Calculated properties

* tetragonal Hg₂SSe (space group P-4m2, No. 115), (112) surface: r2SCAN+rVV10 specific surface energy 0.3 J m-2